Compound & Space group & Case & Functional & Mean density of states in a window of roughly ±0.2 eV centred on E_F [states/eV per atom] \\
\hline
(010)-oriented Ni2Pd4Ge2Si surface & Amm2, orthorhombic & thickness t = 10.9 Å & DFT (r2SCAN) & 0.372 \\
CuBaSe2 & - & (001)-oriented slab, roughly 9 angstroms thick, using the ordered phase's crystallographic axes & TM & 0.388 \\
Li2CdTl & F-43m & (110) surface, 4.8 Å film & DFT (LDA) & 0.375 \\
Pt2RuSc3 & P4/mmm, tetragonal & - & DFT (r2SCAN) & 0.332 \\
(010)-oriented Ni2CoVSi5 surface & Imm2, orthorhombic & thickness t = 7.6 Å & vdW-DF3-opt1 & 0.428 \\
GaTi3 & Pm-3m, cubic & - & DFT (r2SCAN) & 0.944 \\
(11-20)-oriented AlAgZr surface & P-6m2, hexagonal & thickness t = 11.2 Å & MS-B86bl & 0.834 \\
Nb2CSi & P63/mmc, hexagonal & - & rev-vdW-DF2 & 0.351 \\